Ce-doped monoclinic Hf0.5Zr0.5O2 (P21/c) with 12.5% of cation sites substituted (epitaxial constraint: polar phase (001), biaxial strain 0%, orientation of lowest energy for this phase, 1 SQS, Hf14Zr14Ce4O64) was studied in r2SCAN (remark: not checked against measurements), where its mean static relative permittivity at constant strain equals 20.8, its static ε_zz at fixed strain, z along the film normal, the long axis along z and the twofold axis normal to z equals 17.8, its mean optical dielectric constant equals 4.97, its minimum principal value of the static relative permittivity tensor at fixed strain equals 17.5, its intermediate principal low-frequency dielectric constant at constant strain, ionic plus electronic equals 22.1 and its largest eigenvalue of the static dielectric tensor at fixed strain equals 22.7.
Within LDA, monoclinic (P21/c) ZrO2 with Ce on 6.25% of the cation sites (clamped to the polar phase's (001) plane at -2% biaxial strain, in its own lowest orientation, one quasi-random Zr30Ce2O64 cell) (remark: not checked against measurements) is found to have a mean static relative permittivity at constant strain of 19.4, a static ε_zz at fixed strain, z along the film normal, the long axis along z and the twofold axis normal to z of 16.6, a mean optical dielectric constant of 5.47, a minimum principal value of the static relative permittivity tensor at fixed strain of 16.4, an intermediate principal low-frequency dielectric constant at constant strain, ionic plus electronic of 20.1 and a largest eigenvalue of the static dielectric tensor at fixed strain of 21.6.
Within r2SCAN+rVV10, tetragonal (P42/nmc) ZrO2:Sc with Sc at a cation-site fraction of 6.25% and compensating V_O at an O-site fraction of 1.56% (epitaxial constraint: polar phase (001), biaxial strain -1%, orientation of lowest energy for this phase, 1 SQS, Zr30Sc2O63) (remark: this method missed its lab check) is found to have a mean static relative permittivity at constant strain of 41.2, an out-of-plane static permittivity at fixed strain, fourfold axis in plane of 53.9, a minimum principal value of the static relative permittivity tensor at fixed strain of 19.2, an intermediate principal low-frequency dielectric constant at constant strain, ionic plus electronic of 49.1 and a largest eigenvalue of the static dielectric tensor at fixed strain of 55.4.
Within r2SCAN+rVV10 with PBEsol's Born charges and ε∞, perovskite SrHfO3 with 1 Y for Hf and 1 F for O in 8 formula units (lowest arrangement found, stress-free, space group P1, pseudocubic axes a ≤ b ≤ c, single domain at 0 K and fixed strain) (remark: this method missed its lab check) is found to have an avg. static dielectric constant κ of 26.7, a static dielectric constant along a of 29.0, a static relative permittivity along the b axis of 25.3 and a static relative permittivity along the c axis of 25.7.
Within PBEsol, a (001)-oriented SrTiO3/BaZrO3 perovskite superlattice (1 and 1 cation planes in turn, stress-free, space group Pc, pseudocubic axes a ≤ b, single domain at 0 K and fixed strain) (remark: the same calculation in r2SCAN+rVV10 missed its lab check; the cell is polar, so this may be a frozen ferroelectric's response; omits the quantum motion that keeps real SrTiO3 non-polar) is found to have an avg. static dielectric constant κ of 44.4, an out-of-plane static dielectric constant of 53.6, a static dielectric constant along a of 39.7, a static relative permittivity along the b axis of 39.7 and a static relative permittivity along the c axis of 53.6.
Within LDA, tetragonal (P42/nmc) Hf0.5Zr0.5O2:Er with Er at a cation-site fraction of 6.25% and compensating V_O at an O-site fraction of 1.56% (epitaxial constraint: polar phase (111), biaxial strain -2%, orientation of lowest energy for this phase, 1 SQS, Hf15Zr15Er2O63) (remark: the same calculation in r2SCAN+rVV10 missed its lab check) is found to have a mean static relative permittivity at constant strain of 34.4, a clamped out-of-plane static dielectric constant, with the fourfold axis tilted about 55° from the normal of 40.9, a minimum principal value of the static relative permittivity tensor at fixed strain of 21.7, an intermediate principal low-frequency dielectric constant at constant strain, ionic plus electronic of 32.8 and a largest eigenvalue of the static dielectric tensor at fixed strain of 48.6.
Within r2SCAN+rVV10, Hf0.5Zr0.5O2 with the tetragonal P42/nmc structure (epitaxial constraint: polar phase (101), biaxial strain -3%, orientation of lowest energy for this phase, 1 SQS, Hf16Zr16O64) (remark: this method missed its lab check; functionals disagree widely) is found to have a mean static relative permittivity at constant strain of 37.1, a clamped out-of-plane static dielectric constant, with the fourfold axis tilted about 45° from the normal of 42.1, a minimum principal value of the static relative permittivity tensor at fixed strain of 16.7, an intermediate principal low-frequency dielectric constant at constant strain, ionic plus electronic of 37.7 and a largest eigenvalue of the static dielectric tensor at fixed strain of 56.9.
polar orthorhombic (Pca21) HfO2 with Ce on 6.25% of the cation sites ((111) film at -2% biaxial strain, one quasi-random Hf30Ce2O64 cell) was studied in LDA (remark: not checked against measurements), where its mean static relative permittivity at constant strain equals 21.5, its out-of-plane static dielectric constant at fixed strain equals 22.8, its mean optical dielectric constant equals 5.35, its static dielectric constant for E ∥ a (long axis), clamped cell equals 19.1, its static dielectric constant along b at fixed strain equals 23.3 and its static dielectric constant parallel to the polarization axis c at constant strain equals 22.2.
Mg,Mo-codoped polar orthorhombic ZrO2 (Pca2₁) with 3.12% Mg and 3.12% Mo on the cation sites (zero stress, one Zr30MgMoO64 special quasirandom structure (SQS)) was studied in r2SCAN+rVV10, where its mean static relative permittivity at constant strain equals 26.6, its static dielectric constant for E ∥ a (long axis), clamped cell equals 22.2, its static dielectric constant along b at fixed strain equals 28.0 and its static dielectric constant parallel to the polarization axis c at constant strain equals 29.6.
Within PBEsol, rutile-phase TiO2 doped substitutionally with 2 Ga in place of Ti and interstitially with 2 Li per 8 formula units (lowest-energy ordering found, stress-free lattice, symmetry C2, ideal rutile axes chosen so that a ≤ b, single domain, mechanically clamped response at 0 K) (remark: the same calculation in r2SCAN+rVV10 missed its lab check; functionals give different forms of the rutile cell; undoped rutile TiO2 comes out much too soft) is found to have an avg. static dielectric constant κ of 32.2, a static dielectric constant along a of 26.3, a static relative permittivity along the b axis of 23.3 and a static relative permittivity along the c axis of 46.9.
Within HSE06, Pca2_1 Hf0.5Zr0.5O2:(La,Sc) with 6.25% La and 6.25% Sc on the cation sublattice and 3.12% charge-compensating V_O on the O sublattice (zero stress, one Hf14Zr14La2Sc2O62 special quasirandom structure (SQS)) (remark: the polar phase is strongly distorted) is found to have a mean static relative permittivity at constant strain of 25.3, a static dielectric constant for E ∥ a (long axis), clamped cell of 21.1, a static dielectric constant along b at fixed strain of 26.0 and a static dielectric constant parallel to the polarization axis c at constant strain of 28.8.
Within r2SCAN+rVV10 with PBEsol's Born charges and ε∞, perovskite SrTiO3 with 1 Mg for Ti and 2 Ta for Ti in 4 formula units (lowest arrangement found, stress-free, space group P-1, pseudocubic axes a ≤ b ≤ c, single domain at 0 K and fixed strain) (remark: this method missed its lab check; functionals disagree over twofold along one direction; its symmetry isn't settled; omits the quantum motion that keeps real SrTiO3 non-polar) is found to have an avg. static dielectric constant κ of 175, a static dielectric constant along a of 207, a static relative permittivity along the b axis of 131 and a static relative permittivity along the c axis of 187.
Within HSE06, Ce-doped tetragonal HfO2 (P42/nmc) with 25% of the cation sites substituted (zero stress, one Hf24Ce8O64 special quasirandom structure (SQS)) (remark: the same calculation in r2SCAN+rVV10 missed its lab check; the tetragonal cell is distorted, and is tetragonal only on average; the cell is held, and may deform if free; linear only in small fields; functionals disagree widely) is found to have a mean static relative permittivity at constant strain of 44.5, a minimum principal value of the static relative permittivity tensor at fixed strain of 22.3, an intermediate principal low-frequency dielectric constant at constant strain, ionic plus electronic of 39.1 and a largest eigenvalue of the static dielectric tensor at fixed strain of 72.0.
the tetragonal polymorph of Hf0.5Zr0.5O2 (P42/nmc) with 6.25% of its cation sites taken by Al and 3.12% by W (zero stress, one Zr15Hf14Al2WO64 special quasirandom structure (SQS)) was studied in LDA (remark: the same calculation in r2SCAN+rVV10 missed its lab check; the tetragonal cell is distorted, and is tetragonal only on average; the cell is held, and may deform if free), where its mean static relative permittivity at constant strain equals 41.5, its minimum principal value of the static relative permittivity tensor at fixed strain equals 20.1, its intermediate principal low-frequency dielectric constant at constant strain, ionic plus electronic equals 43.0 and its largest eigenvalue of the static dielectric tensor at fixed strain equals 61.3.
Within LDA, tetragonal (P42/nmc) HfO2:Er with Er at a cation-site fraction of 18.8% and compensating V_O at an O-site fraction of 4.69% (zero stress, one Hf26Er6O61 special quasirandom structure (SQS)) (remark: the same calculation in r2SCAN+rVV10 missed its lab check; the tetragonal cell is distorted, and is tetragonal only on average; the cell is held, and may deform if free; nearer to cubic than to tetragonal) is found to have a mean static relative permittivity at constant strain of 29.3, a minimum principal value of the static relative permittivity tensor at fixed strain of 24.6, an intermediate principal low-frequency dielectric constant at constant strain, ionic plus electronic of 29.4 and a largest eigenvalue of the static dielectric tensor at fixed strain of 33.9.
Within r2SCAN+rVV10, tetragonal Hf0.5Zr0.5O2 in P42/nmc with Sc at 6.25% of the cation sites, compensating O vacancies at 1.56% and non-compensating O vacancies at 3.12% of the O sites (zero stress, one Hf15Zr15Sc2O61 special quasirandom structure (SQS)) (remark: this method missed its lab check; the tetragonal cell is distorted, and is tetragonal only on average) is found to have a mean static relative permittivity at constant strain of 41.2, a minimum principal value of the static relative permittivity tensor at fixed strain of 19.7, an intermediate principal low-frequency dielectric constant at constant strain, ionic plus electronic of 48.9 and a largest eigenvalue of the static dielectric tensor at fixed strain of 54.8.
Within LDA, the tetragonal polymorph of ZrO2 (P42/nmc) with 6.25% of its cation sites taken by Ba and 6.25% by Mo (zero stress, one Zr28Ba2Mo2O64 special quasirandom structure (SQS)) (remark: the same calculation in r2SCAN+rVV10 missed its lab check) is found to have a mean static relative permittivity at constant strain of 42.9, a minimum principal value of the static relative permittivity tensor at fixed strain of 26.2, an intermediate principal low-frequency dielectric constant at constant strain, ionic plus electronic of 43.5 and a largest eigenvalue of the static dielectric tensor at fixed strain of 59.0.
Within LDA, monoclinic (P21/c) Hf0.5Zr0.5O2 with Al on 6.25% of the cation sites and compensating vacancies on 1.56% of the O sites (clamped to the polar phase's (001) plane at +3% biaxial strain, in its own lowest orientation, one quasi-random Hf15Zr15Al2O63 cell) (remark: not checked against measurements) is found to have a mean static relative permittivity at constant strain of 18.3, an ε_r,⊥ (static, clamped), long axis and twofold axis in the film's plane of 20.2, a mean optical dielectric constant of 4.99, a minimum principal value of the static relative permittivity tensor at fixed strain of 15.7, an intermediate principal low-frequency dielectric constant at constant strain, ionic plus electronic of 18.7 and a largest eigenvalue of the static dielectric tensor at fixed strain of 20.3.
tetragonal (P42/nmc) Hf0.5Zr0.5O2 with Al on 6.25% of the cation sites and Ta on 6.25% of the cation sites (clamped to the polar phase's (001) plane at -2% biaxial strain, in its own lowest orientation, one quasi-random Hf14Zr14Al2Ta2O64 cell) was studied in LDA (remark: the same calculation in r2SCAN+rVV10 missed its lab check; the tetragonal cell is distorted, and is tetragonal only on average), where its mean static relative permittivity at constant strain equals 29.0, its static dielectric constant ε_33 along the film normal (fixed strain, 4-fold axis along the normal) equals 18.2, its minimum principal value of the static relative permittivity tensor at fixed strain equals 18.2, its intermediate principal low-frequency dielectric constant at constant strain, ionic plus electronic equals 31.2 and its largest eigenvalue of the static dielectric tensor at fixed strain equals 37.6.
Within r2SCAN+rVV10, tetragonal (P42/nmc) HfO2 with W on 12.5% of the cation sites and compensating vacancies on 6.25% of the cation sites (stress-free, one quasi-random Hf26W4O64 cell) (remark: this method missed its lab check; the tetragonal cell is distorted, and is tetragonal only on average) is found to have a mean static relative permittivity at constant strain of 27.2, a minimum principal value of the static relative permittivity tensor at fixed strain of 23.6, an intermediate principal low-frequency dielectric constant at constant strain, ionic plus electronic of 28.2 and a largest eigenvalue of the static dielectric tensor at fixed strain of 29.9.
Within LDA, the P21/c monoclinic phase of ZrO2 with Lu dopants at 6.25% of cation sites and charge-neutralizing O vacancies at 1.56% of sites (zero stress, one Zr30Lu2O63 special quasirandom structure (SQS)) is found to have a mean static relative permittivity at constant strain of 19.0, a minimum principal value of the static relative permittivity tensor at fixed strain of 15.8, an intermediate principal low-frequency dielectric constant at constant strain, ionic plus electronic of 19.8 and a largest eigenvalue of the static dielectric tensor at fixed strain of 21.5.
Within LDA, the P21/c monoclinic phase of Hf0.5Zr0.5O2 with Eu dopants at 6.25% of cation sites and charge-neutralizing O vacancies at 1.56% of sites (zero stress, one Hf15Zr15Eu2O63 special quasirandom structure (SQS)) is found to have a mean static relative permittivity at constant strain of 18.3, a minimum principal value of the static relative permittivity tensor at fixed strain of 15.2, an intermediate principal low-frequency dielectric constant at constant strain, ionic plus electronic of 19.0 and a largest eigenvalue of the static dielectric tensor at fixed strain of 20.6.
the P21/c monoclinic phase of ZrO2 with Dy dopants at 18.8% of cation sites and charge-neutralizing O vacancies at 4.69% of sites (zero stress, one Zr26Dy6O61 special quasirandom structure (SQS)) was studied in HSE06, where its mean static relative permittivity at constant strain equals 18.7, its minimum principal value of the static relative permittivity tensor at fixed strain equals 16.6, its intermediate principal low-frequency dielectric constant at constant strain, ionic plus electronic equals 19.1 and its largest eigenvalue of the static dielectric tensor at fixed strain equals 20.2.
perovskite-phase SrTiO3 with 2 yttrium substituted for titanium and 1 oxygen vacancy for every 8 formula units (most favorable arrangement found, cell and ions relaxed, space group P1, pseudo-cubic axes with a ≤ b ≤ c, monodomain fixed-strain response at 0 K) was studied in r2SCAN+rVV10 with PBEsol's Born charges and ε∞ (remark: this method missed its lab check; the cell is polar, so this may be a frozen ferroelectric's response; omits the quantum motion that keeps real SrTiO3 non-polar), where its avg. static dielectric constant κ equals 30.1, its static dielectric constant along a equals 30.1, its static relative permittivity along the b axis equals 33.9 and its static relative permittivity along the c axis equals 26.3.
tetragonal (P42/nmc) ZrO2 with La on 12.5% of the cation sites, Ce on 6.25% of the cation sites and compensating vacancies on 3.12% of the O sites (stress-free, one quasi-random Zr26La4Ce2O62 cell) was studied in r2SCAN (remark: the same calculation in r2SCAN+rVV10 missed its lab check; the tetragonal cell is distorted, and is tetragonal only on average), where its mean static relative permittivity at constant strain equals 39.7, its minimum principal value of the static relative permittivity tensor at fixed strain equals 28.4, its intermediate principal low-frequency dielectric constant at constant strain, ionic plus electronic equals 33.5 and its largest eigenvalue of the static dielectric tensor at fixed strain equals 57.2.
Within PBEsol, tetragonal (P42/nmc) HfO2:Mg with Mg at a cation-site fraction of 3.12% and compensating V_O at an O-site fraction of 1.56% (epitaxial constraint: polar phase (111), biaxial strain +2%, orientation of lowest energy for this phase, 1 SQS, Hf31MgO63) (remark: the same calculation in r2SCAN+rVV10 missed its lab check; the tetragonal cell is distorted, and is tetragonal only on average; linear only in small fields) is found to have a mean static relative permittivity at constant strain of 33.5, a clamped out-of-plane static dielectric constant, with the fourfold axis tilted about 55° from the normal of 29.3, a minimum principal value of the static relative permittivity tensor at fixed strain of 19.0, an intermediate principal low-frequency dielectric constant at constant strain, ionic plus electronic of 29.7 and a largest eigenvalue of the static dielectric tensor at fixed strain of 51.8.
Within PBEsol, an anatase cell of 8 TiO2 units with 1 Be and 1 W occupying Ti positions (stress-free P1 cell, most stable atomic arrangement found, axes from the ideal anatase lattice (a ≤ b), evaluated for a single domain at 0 K with strain clamped) (remark: the same calculation in r2SCAN+rVV10 missed its lab check; the cell is polar, so this may be a frozen ferroelectric's response) is found to have an avg. static dielectric constant κ of 39.1, a static dielectric constant along a of 47.2, a static relative permittivity along the b axis of 45.9 and a static relative permittivity along the c axis of 24.3.
Within r2SCAN+rVV10, vacancy-compensated Al-doped Pca2₁ ZrO2 (Al on 12.5% of cation sites, vacancies on 3.12% of O sites) with the dopants filling adjacent cation planes normal to b in turn (no applied stress or strain, modeled with a Zr28Al4O62 cell) (remark: the polar phase is strongly distorted; linear only in small fields) is found to have a mean static relative permittivity at constant strain of 34.1, a static dielectric constant for E ∥ a (long axis), clamped cell of 20.2, a static dielectric constant along b at fixed strain of 28.9 and a static dielectric constant parallel to the polarization axis c at constant strain of 53.2.
Ti-doped monoclinic Hf0.5Zr0.5O2 (P21/c) with 37.5% of cation sites substituted (zero stress, one Ti12Hf10Zr10O64 special quasirandom structure (SQS)) was studied in LDA, where its mean static relative permittivity at constant strain equals 23.7, its minimum principal value of the static relative permittivity tensor at fixed strain equals 17.7, its intermediate principal low-frequency dielectric constant at constant strain, ionic plus electronic equals 24.6 and its largest eigenvalue of the static dielectric tensor at fixed strain equals 28.7.
Within HSE06, polar orthorhombic (Pca21) Hf0.5Zr0.5O2 with Sr on 9.38% of the cation sites and compensating vacancies on 4.69% of the O sites (stress-free, one quasi-random Zr15Hf14Sr3O61 cell) is found to have a mean static relative permittivity at constant strain of 24.3, a static dielectric constant for E ∥ a (long axis), clamped cell of 21.1, a static dielectric constant along b at fixed strain of 24.5 and a static dielectric constant parallel to the polarization axis c at constant strain of 27.2.
Within r2SCAN+rVV10, Pca2_1 HfO2:(La,Ge) with 12.5% La and 6.25% Ge on the cation sublattice and 3.12% charge-compensating V_O on the O sublattice (zero stress, one Hf26La4Ge2O62 special quasirandom structure (SQS)) (remark: the polar phase is strongly distorted; the cell is held, and may deform if free) is found to have a mean static relative permittivity at constant strain of 24.5, a static dielectric constant for E ∥ a (long axis), clamped cell of 19.4, a static dielectric constant along b at fixed strain of 26.0 and a static dielectric constant parallel to the polarization axis c at constant strain of 28.0.
Within HSE06, Ge-doped tetragonal HfO2 (P42/nmc) with 18.8% of the cation sites substituted (zero stress, one Hf26Ge6O64 special quasirandom structure (SQS)) (remark: the same calculation in r2SCAN+rVV10 missed its lab check; the tetragonal cell is distorted, and is tetragonal only on average) is found to have a mean static relative permittivity at constant strain of 23.0, a minimum principal value of the static relative permittivity tensor at fixed strain of 16.4, an intermediate principal low-frequency dielectric constant at constant strain, ionic plus electronic of 22.5 and a largest eigenvalue of the static dielectric tensor at fixed strain of 30.2.